{"compound": "Hf6AlN", "space_group": "R-3", "method": "r²SCAN", "formation energy [eV per atom]": -0.59}
{"compound": "Ti8Nb", "space_group": "I4/mmm", "method": "HSE06", "remark": "doubtful: it includes the strain energy of another functional's geometry", "formation energy [eV per atom]": 0.10}
{"compound": "CaMg2Hf9N3", "space_group": "P-3m1", "method": "AM05", "remark": "doubtful: it includes the strain energy of another functional's geometry", "formation energy [eV per atom]": -0.65}
{"compound": "η-Mn3N2", "space_group": "I4/mmm", "method": "r²SCAN", "remark": "not the ground state", "formation energy [eV per atom]": -0.44, "expt.": "formation enthalpy = -191.6 kJ/mol (η, 298 K)"}
{"compound": "W2SnTe2S2Se2", "space_group": "P1", "method": "MACE-MPA-0 (machine-learned potential)", "remark": "doubtful: it includes the strain energy of another functional's geometry", "formation energy [eV per atom]": -0.27}
{"compound": "Sn2HgBi2", "space_group": "P4/mbm", "method": "optB86b-vdW", "remark": "doubtful: it includes the strain energy of another functional's geometry", "formation energy [eV per atom]": 0.06}
{"compound": "Sr2NiCu3Si2", "space_group": "P3m1", "method": "SCAN+rVV10", "remark": "doubtful: it includes the strain energy of another functional's geometry", "formation energy [eV per atom]": -0.36}
{"compound": "NiTi", "space_group": "Pnma", "method": "r2SCAN+rVV10", "formation energy [eV per atom]": -0.41, "expt.": "NiTi (B2, Pm-3m): formation enthalpy = -67 kJ/mol"}
{"compound": "Nb2Se", "space_group": "P4/nmm", "method": "r2SCAN+D3(BJ)", "formation energy [eV per atom]": -0.63}
{"compound": "β-OsP4", "method": "r2SCAN+rVV10", "remark": "doubtful: it includes the strain energy of another functional's geometry", "formation energy [eV per atom]": -0.48}
{"compound": "Mg3Si2", "space_group": "P4/mbm", "method": "PBEsol", "formation energy [eV per atom]": -0.08}
{"compound": "CdHg4S2Se3", "space_group": "Imm2", "method": "PET-OMAD-S+D3(BJ) (machine-learned potential)", "formation energy [eV per atom]": -0.24}
{"compound": "Bi5SbTe9", "space_group": "Cm", "method": "MACE-MPA-0+D3(BJ) (machine-learned potential)", "formation energy [eV per atom]": -0.23}
{"compound": "Nb2Ru", "space_group": "P-3m1", "method": "MS-PBEl", "remark": "doubtful: it includes the strain energy of another functional's geometry", "formation energy [eV per atom]": -0.27}
{"compound": "TiAgAl2", "space_group": "I-4m2", "method": "PBEsol", "formation energy [eV per atom]": -0.19}
{"compound": "NbMoS3Se", "space_group": "Pm", "method": "HSE06+D3(BJ)", "remark": "doubtful: it includes the strain energy of another functional's geometry", "formation energy [eV per atom]": -1.06}